Computed values

[r²SCAN+rVV10] orthorhombic dicalcium stannate (Ca₂SnO₄) (Pbam, #55): net moment = 0.0 μB/atom
[rev-vdW-DF2] monoclinic BaNaBO₃ (C2/m, #12): net moment = 0.0 μB/atom
[HSE06 hybrid DFT] tetragonal dizinc titanate: net moment = 0.0 μB/atom
[HSE06 hybrid DFT] Ag2HgSiS4 (I-42m): net moment = 0.0 μB/atom